PtCu4 (R-3m), +1.5% biaxial strain in the (0001) plane / DFT-LDA / calculated electronic band gap: 0.00 eV
monoclinic Si₅GeN₈ (Pm, #6) / HSE06@PBE / calculated electronic band gap: 5.50 eV
MgGeO2 (C2/m), at 10 GPa / HSE06@PBE / calculated electronic band gap: 3.37 eV
orthorhombic InAlPAs (Pmm2, #25) / PBE0 / calculated electronic band gap: 2.29 eV
tetragonal PbSrTi₂O₆ (P4mm, #99), +1.5% uniaxial strain along [110] / rVV10 / calculated electronic band gap: 1.75 eV; vs lab value: Pb0.5Sr0.5TiO3 (alloy): optical gap = 3.55 eV (film)
diamond-cubic Ge (Fd-3m) / r2SCAN meta-GGA / calculated electronic band gap: 0.31 eV
monoclinic Ru₂IrAg (C2/m, #12) / TPSS / calculated electronic band gap: 0.00 eV
rhombohedral ScNbPS₂ (R3m, #160), -1% biaxial strain in the (0001) plane / r2SCAN meta-GGA / calculated electronic band gap: 0.00 eV